When Hf at the Ga position complexed with C at the O position in beta-Ga2O3 in C2/m (-1 charge state, on 6-fold gallium and 4-fold oxygen sites, in C1 symmetry) is calculated with PBEsol at r²SCAN's lattice, the mean distance from C to 2 Ga neighbours (for the defect's C) is 1.888 Å.